First-principles data

Task: estimate the r2SCAN+U result for Ti2OsO6 (P21/c).
Answer: largest altermagnetic splitting 0.45 eV, mean altermagnetic splitting 0.086 eV and lead of the best altermagnetic order over the best other 0.0 meV per magnetic atom